Simulation summary

Compound & Space group & Method & Result & observed \\
\hline
vanadium technetium oxide (VTcO$_6$) & P1 & r2SCAN meta-GGA & D$_{calc}$ 4.09 g cm⁻³; ΔE vs. competing phases 71 meV per atom; E$_{coh}$ per atom 5.29 eV/atom & - \\
thorium gallium boride (ThGa$_2$B$_2$) & I4/mmm & r2SCAN meta-GGA & D$_{calc}$ 8.84 g cm⁻³; ΔE vs. competing phases 512 meV per atom; E$_{coh}$ per atom 4.84 eV/atom; total DOS at the Fermi energy 0.40 per eV per atom & - \\
sodium lithium tungsten oxide (NaLi$_3$WO$_5$) & P2$_1$ & r2SCAN meta-GGA & D$_{calc}$ 5.07 g cm⁻³; E$_{coh}$ per atom 5.09 eV/atom & - \\
1T-SiTe2 & P-3m1 & r2SCAN+D4 & D$_{calc}$ 5.58 g cm⁻³; ΔE vs. competing phases 131 meV per atom; total DOS at the Fermi energy 0.49 per eV per atom & SiTe2 (CdI2 type, P-3m1): density 4.39 g/cm³ (pycnometry) \\
Ca-Zn-Al compound CaZn$_2$Al$_2$ & I4/mmm & r2SCAN meta-GGA & D$_{calc}$ 3.93 g cm⁻³; E$_{coh}$ per atom 2.78 eV/atom; total DOS at the Fermi energy 0.34 per eV per atom & - \\
Pd-Ga compound Pd$_3$Ga & I4/mmm & r2SCAN meta-GGA & D$_{calc}$ 11.02 g cm⁻³; ΔE vs. competing phases 38 meV per atom; E$_{coh}$ per atom 4.25 eV/atom; total DOS at the Fermi energy 0.36 per eV per atom & - \\
Zr2Be2P3 & R-3m & r2SCAN meta-GGA & D$_{calc}$ 4.46 g cm⁻³; ΔE vs. competing phases 87 meV per atom; E$_{coh}$ per atom 5.09 eV/atom; total DOS at the Fermi energy 0.29 per eV per atom & - \\
TmRh4Al & I4/mmm & r2SCAN meta-GGA & D$_{calc}$ 11.22 g cm⁻³; ΔE vs. competing phases 29 meV per atom; total DOS at the Fermi energy 0.68 per eV per atom & - \\
Cs2TlBiH2 & Imm2 & r2SCAN meta-GGA & D$_{calc}$ 5.78 g cm⁻³; ΔE vs. competing phases 47 meV per atom; E$_{coh}$ per atom 1.98 eV/atom & - \\
As$_3$ClHg$_2$ & C2/c & r2SCAN+rVV10 & D$_{calc}$ 7.41 g cm⁻³; ΔE vs. competing phases -26 meV per atom; E$_{coh}$ per atom 2.28 eV/atom & - \\
ordered Ta$_{0.5}$Nb$_{0.5}$OCl$_2$ & Cm & r2SCAN+rVV10 & D$_{calc}$ 4.66 g cm⁻³; ΔE vs. competing phases 24 meV per atom; E$_{coh}$ per atom 5.40 eV/atom & - \\
strontium gallium germanide (Sr$_6$GaGe) & Amm2 & r2SCAN meta-GGA & D$_{calc}$ 3.29 g cm⁻³; ΔE vs. competing phases 55 meV per atom; total DOS at the Fermi energy 0.83 per eV per atom & - \\
Heusler AlPd$_2$Ti & - & r2SCAN meta-GGA & D$_{calc}$ 7.98 g cm⁻³; ΔE vs. competing phases -28 meV per atom; E$_{coh}$ per atom 4.89 eV/atom; total DOS at the Fermi energy 0.82 per eV per atom & - \\
K2NiSe2 & Immm & r2SCAN+rVV10 & D$_{calc}$ 3.91 g cm⁻³; ΔE vs. competing phases -10 meV per atom; E$_{coh}$ per atom 3.40 eV/atom & - \\
Mg-Ir-Al compound MgIrAl$_2$ & P4$_2$/mnm & GGA-PBE & D$_{calc}$ 6.15 g cm⁻³; ΔE vs. competing phases 31 meV per atom; E$_{coh}$ per atom 4.49 eV/atom; total DOS at the Fermi energy 0.31 per eV per atom & - \\
potassium lithium hafnium selenide (KLiHfSe$_3$) & Cmcm & r2SCAN meta-GGA & D$_{calc}$ 5.20 g cm⁻³; ΔE vs. competing phases 10 meV per atom; E$_{coh}$ per atom 4.28 eV/atom & - \\